{"formula": "K2InAsI6", "sg": "R3", "xc": "DFT (r2SCAN)", "hole mass (harmonic mean over directions) [m_e]": 0.064}
{"formula": "BaPd₂Ga", "sg": "R-3m, #166", "case": "-1% biaxial strain in the (0001) plane", "xc": "DFT (LDA)", "density of states within about 0.2 eV of the Fermi level [states/eV per atom]": 0.465, "mean Fermi velocity [10⁵ m/s]": 5.198}
{"formula": "Cd3Mg5S4Se4", "sg": "P3m1", "xc": "DFT (r2SCAN)", "calculated smallest direct gap [eV]": 1.891}
{"formula": "Au₆PNbS₈", "sg": "P-4m2, #115", "xc": "DFT (r2SCAN)", "formation energy [eV per atom]": -0.13}